r²SCAN+rVV10 gives AgAl5Se8 (P-42m) a C11 of 67.9 GPa, a C12 of 44.3 GPa, a C13 of 27.8 GPa, a C33 of 49.8 GPa, a C44 of 17.6 GPa and a C66 of 42.4 GPa. r²SCAN gives BaGaB4O8(OH)·H2O (P-1) a C24 of -21.4 GPa, a C25 of 0.0 GPa, a C26 of 3.1 GPa, a C34 of -4.1 GPa, a C35 of 5.6 GPa and a C36 of 2.2 GPa.